Computed values

[r²SCAN] Ta2GaN [P63/mmc]: magnetization M = 0.00 Bohr magnetons per atom
[r2SCAN+rVV10] monoclinic GaAlO₃ [C2/m]: magnetization M = 0.00 Bohr magnetons per atom
[HSE06] LaAg(CO₃)₂ [C2/c]: magnetization M = 0.00 Bohr magnetons per atom
[r2SCAN+rVV10] TlCuHfSe₃ [Pnma]: magnetization M = 0.00 Bohr magnetons per atom
[r2SCAN0] Y₈OsSi₇O₂₈ [Cm]: magnetization M = 0.00 Bohr magnetons per atom
[r²SCAN] Mg₇Ag₂ [P3̄m1]: magnetization M = 0.00 Bohr magnetons per atom
[HSE06] CuCd2AlS4 [I-4]: magnetization M = 0.00 Bohr magnetons per atom
[r2SCAN+rVV10] Tl₂ZnSnTe₄ [I4̄2m]: magnetization M = 0.00 Bohr magnetons per atom
[optB86b-vdW] Ge₇AsF₃₂ [I4̄3m] (remark: the magnetic order is undecided): magnetization M = 0.03 Bohr magnetons per atom
[HSE06] CdSiP₂ [I4̄2d]: magnetization M = 0.00 Bohr magnetons per atom
[r²SCAN] Hf3HgC [Cmcm]: magnetization M = 0.00 Bohr magnetons per atom
[r²SCAN] Ti2Pd9Bi [P4/mmm]: magnetization M = 0.00 Bohr magnetons per atom